Relaxed structures from a DFT study of F on O's site next to N on O's site in Si2N2O (Cmc21)

They can include metastable forms and reference structures, such as a clean host or a free molecule. Learned potentials proposed many of the starting structures, and made any amorphous part.

A periodic cell (FN65O30Si64, charge +1, net moment 1 μB), relaxed in HSE06:
160
Lattice="-4.4433 -8.2584 -9.7141 4.4433 8.2584 -9.7141 13.33 2.7528 0" pbc="T T T"
N 1.953 -0.679 -17.755
N 6.389 2.074 -17.754
N 11.38 2.074 -17.754
O 8.884 1.153 -17.233
O 13.333 3.898 -17.236
Si 1.575 0.829 -17.006
Si 7.311 0.833 -16.995
Si 10.455 0.831 -17.002
Si 11.761 3.581 -17.006
N 2.496 -2.077 -15.33
N 1.946 0.681 -15.327
N 6.929 0.679 -15.325
N 10.838 0.676 -15.329
N 2.489 3.439 -15.33
N 6.394 3.43 -15.326
N 11.387 3.434 -15.327
O 0.001 -1.137 -14.775
O 8.884 -1.14 -14.81
O 4.437 1.609 -14.785
O 8.89 4.357 -14.784
Si 1.582 -0.834 -14.588
Si 7.312 -0.827 -14.568
Si 10.457 -0.835 -14.574
Si 2.867 1.934 -14.592
Si 6.017 1.925 -14.567
Si 11.752 1.92 -14.587
Si 7.31 4.676 -14.567
Si 10.462 4.685 -14.592
N 2.49 -3.444 -12.905
N 6.395 -3.435 -12.898
N 1.964 -0.69 -12.904
N 6.937 -0.682 -12.896
N 10.84 -0.69 -12.903
N 2.452 2.091 -12.912
N 6.397 2.071 -12.897
N 11.368 2.063 -12.903
N 6.927 4.824 -12.898
N 10.875 4.842 -12.912
N 15.276 7.585 -12.899
O -0.001 -4.358 -12.375
O 4.444 -1.609 -12.394
O 8.887 1.146 -12.39
O 4.438 3.873 -12.388
O 8.888 6.623 -12.388
F 13.33 3.867 -12.339
Si -1.571 -4.688 -12.14
Si 1.569 -4.686 -12.14
Si 2.886 -1.96 -12.145
Si 6.02 -1.93 -12.144
Si 1.741 0.786 -12.124
Si 7.312 0.825 -12.142
Si 10.446 0.794 -12.143
Si 11.588 3.54 -12.124
Si 2.866 3.604 -12.137
Si 6.016 3.576 -12.143
Si 7.307 6.33 -12.143
Si 10.46 6.355 -12.137
N -1.953 -4.828 -10.469
N 1.951 -4.827 -10.469
N 6.947 -4.824 -10.469
N 2.523 -2.09 -10.469
N 6.381 -2.073 -10.469
N 1.996 0.694 -10.466
N 6.943 0.68 -10.47
N 10.809 0.665 -10.468
N 2.494 3.444 -10.468
N 6.394 3.435 -10.472
N 11.333 3.448 -10.465
N 6.933 6.189 -10.472
N 10.835 6.196 -10.468
N 11.382 8.942 -10.469
N 15.276 8.944 -10.469
N 0.001 -1.014 -10.181
O 0 -6.652 -9.956
O 8.875 -1.167 -9.951
O 4.454 1.617 -9.954
O 13.329 7.108 -9.958
O 4.453 -3.924 -9.946
O 8.876 4.371 -9.948
O 4.443 7.106 -9.948
Si -1.572 -6.337 -9.714
Si 1.571 -6.334 -9.711
Si 2.886 -3.603 -9.704
Si 6.023 -3.585 -9.714
Si 1.626 -0.835 -9.717
Si 7.306 -0.831 -9.714
Si 10.443 -0.848 -9.706
Si 6.03 1.928 -9.713
Si 11.706 1.919 -9.717
Si 2.898 1.96 -9.691
Si 7.299 4.684 -9.713
Si 10.433 4.714 -9.689
Si 6.014 7.432 -9.714
Si 11.76 7.441 -9.708
Si 14.898 7.441 -9.71
Si 16.203 10.185 -9.713
N -1.946 -6.184 -8.04
N 2.497 -3.436 -8.039
N 6.4 -3.431 -8.041
N 1.973 -0.68 -8.046
N 6.933 -0.677 -8.043
N 10.831 -0.68 -8.041
N 2.489 2.079 -8.037
N 6.394 2.076 -8.042
N 11.359 2.076 -8.046
N 6.929 4.828 -8.042
N 10.843 4.834 -8.035
N 11.381 7.583 -8.038
N 15.275 7.581 -8.04
O 0 -4.352 -7.522
O 4.449 -1.616 -7.522
O 8.88 1.142 -7.524
O 4.439 3.899 -7.526
O 13.331 3.879 -7.54
O 8.889 6.648 -7.526
Si -1.572 -4.673 -7.289
Si 1.572 -4.678 -7.283
Si 2.879 -1.931 -7.28
Si 6.022 -1.923 -7.29
Si 1.575 0.823 -7.285
Si 7.309 0.829 -7.285
Si 10.449 0.827 -7.282
Si 2.867 3.588 -7.278
Si 6.012 3.581 -7.286
Si 11.758 3.578 -7.284
Si 7.316 6.333 -7.29
Si 10.462 6.342 -7.275
N 2.496 -2.076 -5.612
N 6.399 -2.07 -5.616
N 1.948 0.678 -5.615
N 6.934 0.681 -5.613
N 10.836 0.684 -5.613
N 2.491 3.431 -5.611
N 6.39 3.431 -5.615
N 11.385 3.433 -5.614
N 10.836 6.187 -5.607
O 0.001 -1.15 -5.097
O 8.886 -1.149 -5.088
O 4.441 1.606 -5.1
O 8.889 4.358 -5.097
Si 1.573 -0.83 -4.856
Si 7.315 -0.821 -4.859
Si 10.458 -0.819 -4.858
Si 2.87 1.921 -4.857
Si 6.012 1.924 -4.858
Si 11.761 1.926 -4.856
Si 7.316 4.668 -4.863
Si 10.462 4.676 -4.855
N 1.955 -0.68 -3.186
N 6.938 -0.676 -3.185
N 2.497 2.068 -3.185
N 6.388 2.07 -3.185
N 11.382 2.074 -3.185
O 8.885 1.15 -2.67
O 13.334 3.897 -2.673
Si 1.574 0.826 -2.428
Si 7.315 0.834 -2.427
Si 10.457 0.838 -2.427
Si 11.763 3.581 -2.428
N 1.948 0.68 -0.755

A periodic cell (FN65O30Si64), relaxed in HSE06:
160
Lattice="-4.4433 -8.2584 -9.7141 4.4433 8.2584 -9.7141 13.33 2.7528 0" pbc="T T T"
N 1.957 -0.678 -17.757
N 6.389 2.075 -17.754
N 11.378 2.073 -17.756
O 8.883 1.148 -17.228
O 13.334 3.891 -17.236
Si 1.578 0.829 -17.006
Si 7.307 0.832 -16.996
Si 10.456 0.828 -17.001
Si 11.761 3.58 -17.005
N 2.492 -2.077 -15.33
N 1.946 0.679 -15.328
N 6.923 0.679 -15.326
N 10.842 0.677 -15.331
N 2.481 3.436 -15.33
N 6.398 3.43 -15.327
N 11.387 3.432 -15.328
O 0.002 -1.134 -14.768
O 8.885 -1.134 -14.815
O 4.432 1.615 -14.788
O 8.894 4.356 -14.774
Si 1.583 -0.834 -14.578
Si 7.312 -0.827 -14.569
Si 10.458 -0.83 -14.569
Si 2.859 1.934 -14.587
Si 6.012 1.927 -14.569
Si 11.75 1.92 -14.577
Si 7.312 4.678 -14.57
Si 10.468 4.682 -14.583
N 2.492 -3.437 -12.9
N 6.403 -3.44 -12.9
N 1.976 -0.69 -12.903
N 6.942 -0.686 -12.896
N 10.833 -0.682 -12.899
N 2.444 2.085 -12.91
N 6.383 2.067 -12.896
N 11.355 2.063 -12.903
N 6.922 4.822 -12.899
N 10.888 4.838 -12.908
N 15.274 7.58 -12.898
O -0.002 -4.369 -12.39
O 4.456 -1.615 -12.445
O 8.873 1.15 -12.437
O 4.433 3.874 -12.384
O 8.892 6.612 -12.386
F 13.331 3.849 -12.344
Si 6.019 -1.934 -12.15
Si -1.573 -4.676 -12.137
Si 1.568 -4.675 -12.136
Si 2.901 -1.952 -12.127
Si 1.74 0.775 -12.102
Si 7.31 0.823 -12.148
Si 10.428 0.804 -12.126
Si 11.592 3.528 -12.101
Si 2.859 3.593 -12.134
Si 6.011 3.575 -12.142
Si 7.31 6.327 -12.144
Si 10.467 6.344 -12.132
N -1.96 -4.818 -10.469
N 1.954 -4.819 -10.469
N 6.955 -4.825 -10.47
N 2.611 -2.061 -10.454
N 6.364 -2.075 -10.471
N 2.004 0.677 -10.461
N 6.95 0.678 -10.472
N 10.719 0.694 -10.453
N 2.492 3.434 -10.465
N 6.397 3.435 -10.473
N 11.329 3.431 -10.46
N 6.932 6.189 -10.473
N 10.836 6.189 -10.464
N 11.376 8.942 -10.467
N 15.282 8.939 -10.469
N 0.001 -1.238 -10.11
O -0.002 -6.641 -9.955
O 13.328 7.116 -9.955
O 4.459 -3.967 -9.929
O 8.863 -1.207 -9.937
O 4.461 1.623 -9.948
O 8.874 4.38 -9.943
O 4.447 7.108 -9.944
Si -1.575 -6.323 -9.716
Si 1.571 -6.323 -9.713
Si 2.894 -3.582 -9.71
Si 6.018 -3.591 -9.713
Si 1.526 -0.883 -9.727
Si 7.302 -0.839 -9.714
Si 10.43 -0.827 -9.712
Si 2.892 1.932 -9.695
Si 6.035 1.926 -9.712
Si 11.806 1.87 -9.727
Si 7.302 4.685 -9.712
Si 10.444 4.687 -9.693
Si 6.018 7.436 -9.715
Si 11.756 7.437 -9.708
Si 14.901 7.433 -9.71
Si 16.204 10.183 -9.714
N -1.949 -6.182 -8.041
N 2.501 -3.436 -8.039
N 6.406 -3.43 -8.042
N 1.969 -0.677 -8.045
N 6.925 -0.675 -8.043
N 10.823 -0.681 -8.041
N 2.494 2.076 -8.035
N 6.4 2.078 -8.041
N 11.364 2.077 -8.046
N 6.926 4.83 -8.042
N 10.841 4.829 -8.034
N 11.379 7.582 -8.038
N 15.278 7.58 -8.04
O -0.002 -4.362 -7.507
O 4.448 -1.622 -7.512
O 8.88 1.138 -7.51
O 4.44 3.9 -7.518
O 13.333 3.905 -7.515
O 8.89 6.647 -7.519
Si -1.578 -4.667 -7.291
Si 1.573 -4.671 -7.286
Si 2.868 -1.92 -7.291
Si 6.018 -1.925 -7.287
Si 1.574 0.813 -7.293
Si 7.311 0.828 -7.283
Si 10.46 0.837 -7.292
Si 2.867 3.58 -7.279
Si 6.014 3.581 -7.283
Si 11.762 3.566 -7.293
Si 7.317 6.332 -7.288
Si 10.465 6.333 -7.278
N 2.499 -2.076 -5.612
N 6.4 -2.073 -5.613
N 1.952 0.679 -5.614
N 6.928 0.681 -5.611
N 10.837 0.682 -5.614
N 2.49 3.434 -5.61
N 6.395 3.433 -5.613
N 11.385 3.431 -5.614
N 10.84 6.185 -5.608
O 0.005 -1.151 -5.085
O 8.883 -1.146 -5.083
O 4.441 1.614 -5.094
O 8.89 4.362 -5.094
Si 1.579 -0.828 -4.86
Si 7.31 -0.82 -4.855
Si 10.456 -0.818 -4.86
Si 2.866 1.924 -4.856
Si 6.013 1.928 -4.853
Si 11.761 1.925 -4.859
Si 7.318 4.673 -4.855
Si 10.467 4.672 -4.858
N 1.964 -0.679 -3.187
N 6.934 -0.675 -3.181
N 2.493 2.075 -3.183
N 6.393 2.075 -3.182
N 11.381 2.07 -3.185
O 8.885 1.146 -2.663
O 13.337 3.889 -2.673
Si 1.58 0.827 -2.43
Si 7.312 0.835 -2.423
Si 10.458 0.833 -2.427
Si 11.766 3.576 -2.429
N 1.952 0.683 -0.755

A periodic cell (FN65O30Si64, charge +1, net moment 1 μB), relaxed in DD-r2SCAN (31.1% exact exchange):
160
Lattice="-4.4162 -8.2106 -9.6588 4.4162 8.2106 -9.6588 13.2486 2.7369 0" pbc="T T T"
N 1.936 -0.676 -17.653
N 6.344 2.061 -17.652
N 11.317 2.06 -17.652
O 8.829 1.15 -17.138
O 13.252 3.878 -17.143
Si 1.565 0.826 -16.911
Si 7.266 0.83 -16.899
Si 10.39 0.828 -16.906
Si 11.691 3.562 -16.91
N 2.487 -2.062 -15.242
N 1.928 0.68 -15.239
N 6.891 0.678 -15.237
N 10.766 0.675 -15.241
N 2.479 3.422 -15.242
N 6.35 3.413 -15.237
N 11.323 3.416 -15.239
O 0.002 -1.134 -14.694
O 8.83 -1.135 -14.731
O 4.408 1.599 -14.703
O 8.837 4.33 -14.7
Si 1.572 -0.83 -14.505
Si 7.267 -0.822 -14.486
Si 10.391 -0.83 -14.492
Si 2.848 1.923 -14.508
Si 5.978 1.914 -14.485
Si 11.681 1.908 -14.504
Si 7.267 4.648 -14.484
Si 10.399 4.657 -14.508
N 2.48 -3.424 -12.831
N 6.351 -3.417 -12.824
N 1.947 -0.687 -12.829
N 6.901 -0.679 -12.822
N 10.767 -0.687 -12.828
N 2.436 2.078 -12.837
N 6.351 2.057 -12.822
N 11.304 2.05 -12.828
N 6.888 4.795 -12.824
N 10.81 4.813 -12.837
N 15.177 7.54 -12.824
O -0.002 -4.328 -12.309
O 4.418 -1.596 -12.332
O 8.832 1.144 -12.326
F 13.249 3.835 -12.269
O 4.409 3.851 -12.323
O 8.834 6.584 -12.324
Si -1.561 -4.659 -12.072
Si 1.558 -4.656 -12.072
Si 2.871 -1.946 -12.077
Si 5.983 -1.917 -12.076
Si 1.724 0.782 -12.055
Si 7.268 0.821 -12.074
Si 10.38 0.792 -12.075
Si 11.524 3.52 -12.055
Si 2.847 3.584 -12.069
Si 5.977 3.556 -12.074
Si 7.264 6.294 -12.075
Si 10.397 6.319 -12.069
N -1.936 -4.797 -10.408
N 1.934 -4.796 -10.409
N 6.912 -4.793 -10.409
N 2.52 -2.074 -10.408
N 6.335 -2.058 -10.409
N 1.974 0.693 -10.405
N 6.906 0.679 -10.41
N 10.732 0.665 -10.407
N 2.483 3.426 -10.408
N 6.348 3.417 -10.412
N 11.275 3.432 -10.405
N 6.898 6.156 -10.411
N 10.763 6.163 -10.408
N 11.317 8.894 -10.409
N 15.177 8.895 -10.409
N 0.001 -1.025 -10.119
O -0.001 -6.614 -9.904
O 4.427 -3.907 -9.892
O 8.819 -1.164 -9.898
O 4.425 1.604 -9.903
O 8.823 4.342 -9.897
O 4.417 7.062 -9.896
O 13.247 7.065 -9.906
Si -1.562 -6.3 -9.66
Si 1.56 -6.297 -9.657
Si 5.986 -3.565 -9.659
Si 1.621 -0.831 -9.662
Si 7.261 -0.827 -9.659
Si 10.376 -0.843 -9.652
Si 5.991 1.916 -9.659
Si 11.63 1.908 -9.662
Si 7.257 4.656 -9.659
Si 5.977 7.389 -9.659
Si 11.689 7.398 -9.654
Si 14.805 7.398 -9.656
Si 16.106 10.125 -9.659
Si 2.871 -3.582 -9.65
Si 2.879 1.948 -9.638
Si 10.369 4.685 -9.635
N -1.929 -6.149 -7.993
N 2.487 -3.417 -7.992
N 6.357 -3.413 -7.995
N 1.958 -0.677 -7.999
N 6.895 -0.674 -7.997
N 10.758 -0.677 -7.994
N 2.48 2.066 -7.99
N 6.348 2.062 -7.996
N 11.292 2.063 -7.999
N 6.893 4.798 -7.996
N 10.772 4.805 -7.988
N 11.317 7.538 -7.992
N 15.176 7.536 -7.993
O -0.001 -4.322 -7.483
O 4.423 -1.604 -7.484
O 8.825 1.139 -7.485
O 4.411 3.88 -7.488
O 13.25 3.858 -7.503
O 8.835 6.612 -7.488
Si 7.273 6.297 -7.25
Si -1.562 -4.644 -7.248
Si 1.561 -4.649 -7.242
Si 2.864 -1.919 -7.239
Si 5.985 -1.911 -7.249
Si 1.565 0.82 -7.244
Si 7.263 0.826 -7.245
Si 10.383 0.823 -7.241
Si 2.85 3.568 -7.238
Si 5.974 3.562 -7.246
Si 11.687 3.559 -7.244
Si 10.398 6.306 -7.235
N 2.487 -2.062 -5.578
N 6.354 -2.055 -5.582
N 1.931 0.676 -5.582
N 6.896 0.68 -5.581
N 10.764 0.683 -5.581
N 2.481 3.413 -5.578
N 6.345 3.414 -5.583
N 11.321 3.417 -5.582
N 10.764 6.153 -5.575
O 0.002 -1.146 -5.072
O 8.832 -1.143 -5.064
O 4.414 1.596 -5.076
O 8.835 4.33 -5.072
Si 1.564 -0.826 -4.829
Si 7.27 -0.815 -4.832
Si 10.392 -0.814 -4.831
Si 2.853 1.91 -4.83
Si 5.974 1.914 -4.831
Si 11.69 1.915 -4.829
Si 7.273 4.641 -4.837
Si 10.398 4.648 -4.829
N 1.939 -0.678 -3.167
N 6.901 -0.673 -3.166
N 2.487 2.055 -3.166
N 6.343 2.057 -3.166
N 11.318 2.061 -3.166
O 8.83 1.148 -2.659
O 13.253 3.877 -2.663
Si 1.564 0.822 -2.415
Si 7.27 0.832 -2.414
Si 10.392 0.836 -2.414
Si 11.693 3.562 -2.415
N 1.931 0.679 -0.75

A periodic cell (FN65O30Si64), relaxed in DD-r2SCAN (31.1% exact exchange):
160
Lattice="-4.4162 -8.2106 -9.6588 4.4162 8.2106 -9.6588 13.2486 2.7369 0" pbc="T T T"
N 1.94 -0.675 -17.656
N 6.344 2.062 -17.653
N 11.313 2.059 -17.655
O 8.827 1.144 -17.134
O 13.252 3.87 -17.143
Si 1.567 0.826 -16.911
Si 7.262 0.829 -16.901
Si 10.39 0.825 -16.906
Si 11.689 3.56 -16.909
N 2.482 -2.062 -15.243
N 1.928 0.677 -15.241
N 6.883 0.677 -15.239
N 10.77 0.676 -15.243
N 2.469 3.419 -15.243
N 6.354 3.413 -15.239
N 11.322 3.414 -15.24
O 0.001 -1.13 -14.689
O 8.83 -1.128 -14.736
O 4.403 1.605 -14.706
O 8.841 4.33 -14.69
Si 1.573 -0.829 -14.496
Si 7.267 -0.822 -14.488
Si 10.392 -0.824 -14.488
Si 2.839 1.923 -14.504
Si 5.973 1.916 -14.487
Si 11.679 1.908 -14.495
Si 7.268 4.651 -14.487
Si 10.404 4.655 -14.5
N 2.481 -3.418 -12.826
N 6.359 -3.421 -12.826
N 1.959 -0.686 -12.83
N 6.904 -0.684 -12.823
N 10.76 -0.679 -12.825
N 2.427 2.072 -12.836
N 6.337 2.054 -12.822
N 11.291 2.051 -12.829
N 6.882 4.793 -12.825
N 10.824 4.809 -12.834
N 15.174 7.536 -12.824
O 4.429 -1.602 -12.38
O 8.817 1.147 -12.372
O -0.004 -4.341 -12.325
F 13.25 3.819 -12.275
O 4.403 3.851 -12.318
O 8.838 6.572 -12.322
Si -1.564 -4.646 -12.069
Si 1.556 -4.645 -12.068
Si 2.884 -1.938 -12.06
Si 5.981 -1.921 -12.083
Si 7.266 0.82 -12.08
Si 10.362 0.803 -12.059
Si 2.839 3.573 -12.066
Si 5.971 3.555 -12.074
Si 7.266 6.292 -12.077
Si 10.403 6.308 -12.064
Si 1.722 0.771 -12.034
Si 11.53 3.508 -12.033
N -1.944 -4.786 -10.41
N 1.936 -4.787 -10.409
N 6.917 -4.794 -10.41
N 6.318 -2.06 -10.411
N 2.603 -2.046 -10.394
N 1.982 0.676 -10.401
N 6.911 0.676 -10.412
N 10.645 0.694 -10.394
N 2.48 3.416 -10.405
N 6.351 3.417 -10.413
N 11.27 3.415 -10.4
N 6.896 6.156 -10.413
N 10.765 6.156 -10.404
N 11.31 8.894 -10.407
N 15.183 8.89 -10.41
N 0 -1.242 -10.053
O -0.003 -6.602 -9.904
O 4.431 -3.947 -9.877
O 8.808 -1.202 -9.886
O 4.432 1.611 -9.899
O 8.821 4.351 -9.892
O 4.42 7.065 -9.893
O 13.246 7.075 -9.904
Si -1.566 -6.285 -9.662
Si 1.559 -6.285 -9.659
Si 2.877 -3.561 -9.656
Si 5.98 -3.57 -9.659
Si 1.517 -0.88 -9.672
Si 7.257 -0.834 -9.66
Si 10.363 -0.821 -9.659
Si 5.995 1.915 -9.659
Si 11.733 1.857 -9.672
Si 7.259 4.657 -9.659
Si 5.981 7.393 -9.661
Si 11.683 7.395 -9.654
Si 14.808 7.39 -9.656
Si 16.106 10.124 -9.66
Si 2.872 1.92 -9.641
Si 10.381 4.658 -9.64
N -1.933 -6.147 -7.995
N 2.49 -3.417 -7.993
N 6.362 -3.412 -7.996
N 1.952 -0.674 -7.999
N 6.887 -0.672 -7.997
N 10.75 -0.678 -7.995
N 2.484 2.063 -7.989
N 6.353 2.064 -7.995
N 11.297 2.064 -8
N 6.889 4.8 -7.997
N 10.77 4.801 -7.988
N 11.314 7.537 -7.992
N 15.178 7.534 -7.994
O -0.003 -4.333 -7.468
O 4.421 -1.61 -7.474
O 8.824 1.136 -7.471
O 4.412 3.881 -7.48
O 13.251 3.884 -7.478
O 8.835 6.612 -7.482
Si -1.569 -4.638 -7.251
Si 2.851 -1.908 -7.25
Si 1.563 0.81 -7.252
Si 10.394 0.834 -7.252
Si 11.69 3.548 -7.253
Si 1.562 -4.642 -7.246
Si 5.98 -1.912 -7.246
Si 7.265 0.825 -7.243
Si 2.849 3.561 -7.239
Si 5.975 3.562 -7.243
Si 7.273 6.297 -7.248
Si 10.4 6.298 -7.238
N 2.489 -2.061 -5.579
N 6.356 -2.058 -5.58
N 1.934 0.678 -5.581
N 6.889 0.68 -5.579
N 10.765 0.681 -5.582
N 2.478 3.417 -5.578
N 6.351 3.416 -5.581
N 11.32 3.414 -5.582
N 10.768 6.152 -5.577
O 0.004 -1.145 -5.059
O 8.827 -1.139 -5.058
O 4.413 1.604 -5.07
O 8.836 4.335 -5.069
Si 1.568 -0.824 -4.833
Si 7.265 -0.815 -4.828
Si 10.39 -0.812 -4.833
Si 2.848 1.913 -4.829
Si 5.974 1.918 -4.826
Si 11.69 1.914 -4.833
Si 7.274 4.646 -4.829
Si 10.402 4.645 -4.832
N 1.948 -0.676 -3.168
N 6.896 -0.672 -3.162
N 2.482 2.062 -3.165
N 6.347 2.063 -3.164
N 11.316 2.057 -3.166
O 8.83 1.143 -2.652
O 13.255 3.868 -2.663
Si 1.569 0.824 -2.417
Si 7.267 0.833 -2.41
Si 10.393 0.83 -2.414
Si 11.695 3.557 -2.417
N 1.934 0.683 -0.751

A periodic cell (FN65O30Si64, charge +1, net moment 1 μB), relaxed in r2SCAN:
160
Lattice="-4.4423 -8.2515 -9.7119 4.4423 8.2515 -9.7119 13.327 2.7505 0" pbc="T T T"
N 1.939 -0.682 -17.747
N 6.373 2.068 -17.745
N 11.391 2.068 -17.746
O 8.881 1.173 -17.242
O 13.33 3.917 -17.247
Si 1.572 0.832 -17.003
Si 7.312 0.835 -16.991
Si 10.449 0.834 -16.998
Si 11.762 3.582 -17.002
N 2.509 -2.07 -15.323
N 1.931 0.685 -15.32
N 6.941 0.683 -15.318
N 10.821 0.68 -15.321
N 2.502 3.44 -15.322
N 6.379 3.432 -15.318
N 11.399 3.436 -15.32
O 0.001 -1.159 -14.785
O 8.882 -1.16 -14.82
O 4.436 1.587 -14.793
O 8.889 4.333 -14.792
Si 1.579 -0.835 -14.585
Si 7.312 -0.828 -14.564
Si 10.451 -0.836 -14.571
Si 2.868 1.93 -14.588
Si 6.013 1.921 -14.563
Si 11.752 1.915 -14.584
Si 7.311 4.67 -14.563
Si 10.458 4.679 -14.588
N 2.502 -3.445 -12.898
N 6.38 -3.436 -12.891
N 1.951 -0.693 -12.898
N 6.949 -0.685 -12.889
N 10.824 -0.694 -12.896
N 2.462 2.086 -12.905
N 6.383 2.065 -12.889
N 11.378 2.058 -12.898
N 6.938 4.816 -12.891
N 10.862 4.836 -12.905
N 15.259 7.575 -12.891
O -0.001 -4.333 -12.386
O 4.443 -1.587 -12.401
O 8.886 1.165 -12.397
O 4.437 3.889 -12.399
O 8.886 6.638 -12.399
F 13.327 3.879 -12.348
Si -1.568 -4.681 -12.137
Si 1.565 -4.679 -12.137
Si 2.887 -1.955 -12.142
Si 6.016 -1.925 -12.14
Si 1.737 0.786 -12.12
Si 7.313 0.827 -12.138
Si 10.442 0.796 -12.14
Si 11.59 3.537 -12.12
Si 2.867 3.604 -12.134
Si 6.012 3.576 -12.139
Si 7.308 6.328 -12.14
Si 10.455 6.353 -12.133
N -1.939 -4.82 -10.462
N 1.937 -4.819 -10.463
N 6.959 -4.815 -10.463
N 2.534 -2.084 -10.462
N 6.368 -2.066 -10.462
N 1.986 0.697 -10.46
N 6.954 0.684 -10.463
N 10.796 0.668 -10.462
N 2.506 3.446 -10.462
N 6.378 3.436 -10.466
N 11.341 3.448 -10.459
N 6.945 6.188 -10.465
N 10.818 6.196 -10.461
N 11.393 8.939 -10.462
N 15.258 8.941 -10.463
N 0.001 -1.024 -10.19
O 0 -6.667 -9.967
O 4.452 -3.938 -9.957
O 8.874 -1.184 -9.962
O 4.453 1.595 -9.965
O 8.874 4.347 -9.959
O 4.442 7.08 -9.96
O 13.326 7.081 -9.969
Si -1.569 -6.334 -9.711
Si 1.567 -6.331 -9.708
Si 2.888 -3.602 -9.701
Si 6.019 -3.584 -9.711
Si 10.439 -0.85 -9.703
Si 1.616 -0.837 -9.714
Si 7.308 -0.833 -9.711
Si 6.026 1.924 -9.71
Si 11.713 1.915 -9.714
Si 2.9 1.957 -9.688
Si 7.3 4.678 -9.711
Si 10.427 4.708 -9.686
Si 6.009 7.424 -9.711
Si 11.76 7.433 -9.705
Si 14.891 7.433 -9.707
Si 16.202 10.174 -9.711
N -1.932 -6.182 -8.034
N 2.51 -3.437 -8.032
N 6.385 -3.432 -8.035
N 1.959 -0.683 -8.04
N 6.945 -0.68 -8.037
N 10.815 -0.683 -8.034
N 2.502 2.074 -8.031
N 6.379 2.07 -8.036
N 11.369 2.071 -8.04
N 6.941 4.82 -8.036
N 10.827 4.826 -8.029
N 11.392 7.573 -8.032
N 15.258 7.571 -8.034
O 13.328 3.898 -7.551
O 0 -4.326 -7.533
O 4.448 -1.593 -7.534
O 8.878 1.163 -7.536
O 4.437 3.916 -7.538
O 8.887 6.663 -7.538
Si -1.569 -4.666 -7.286
Si 1.568 -4.671 -7.28
Si 2.881 -1.926 -7.278
Si 6.017 -1.919 -7.287
Si 1.572 0.825 -7.283
Si 7.31 0.832 -7.283
Si 10.444 0.83 -7.28
Si 2.869 3.588 -7.276
Si 6.007 3.581 -7.284
Si 11.758 3.578 -7.282
Si 7.317 6.331 -7.289
Si 10.457 6.34 -7.273
N 2.509 -2.07 -5.606
N 6.384 -2.063 -5.61
N 1.935 0.681 -5.61
N 6.946 0.686 -5.608
N 10.82 0.688 -5.608
N 2.504 3.432 -5.606
N 6.375 3.433 -5.61
N 11.395 3.435 -5.609
N 10.82 6.186 -5.602
O 0.001 -1.169 -5.109
O 8.884 -1.168 -5.1
O 4.44 1.585 -5.113
O 8.887 4.334 -5.109
Si 1.57 -0.832 -4.855
Si 7.315 -0.822 -4.857
Si 10.452 -0.82 -4.857
Si 2.872 1.917 -4.856
Si 6.008 1.921 -4.856
Si 11.761 1.923 -4.854
Si 7.317 4.662 -4.862
Si 10.457 4.67 -4.854
N 1.941 -0.683 -3.181
N 6.95 -0.679 -3.18
N 2.51 2.062 -3.18
N 6.373 2.065 -3.18
N 11.393 2.069 -3.18
O 8.883 1.171 -2.683
O 13.331 3.915 -2.685
Si 1.571 0.828 -2.427
Si 7.316 0.837 -2.426
Si 10.452 0.841 -2.426
Si 11.763 3.581 -2.427
N 1.934 0.684 -0.751
